Simulation summary

In2Au3As5 [R3m, #160]; r2SCAN; formation energy from the elements 0.1 eV per atom
RbICl2 (rubidium dichloroiodate) [R-3m, #166]; r2SCAN; hole effective mass (harmonic mean over directions) 1.360 m_0
IrPdNi2Ge2 [P4mm]; MACE-MPA-0 (machine-learned potential); wavenumber of the lowest-lying optical phonon at the Brillouin zone centre (negative if imaginary) 79.34 1/cm
SrInGeH [P3m1, #156]; MGGAC; theoretical band-gap energy 1.0 eV
MgCd2S3 [I-4m2], +0.5% uniaxial strain along [001]; r2SCAN; a 4.103 Å; lattice constant c 17.44 Å; theoretical density 3.906 g/cm^3; ⟨dNN⟩ 2.499 Å; shortest S nearest-neighbour distance 2.453 Å; maximum distance from S to its first-shell neighbors 2.547 Å
In4AsP3 [Pm-3m]; r2SCAN; formation energy from the elements -0.1 eV per atom
Mo3RhPt2 [P4/mmm, #123]; HISS+SOC; theoretical band-gap energy 0.0 eV
RuAl7 [Cmmm, #65]; PET-MAD-S 1.6 (machine-learned potential); bulk elastic modulus 101 GPa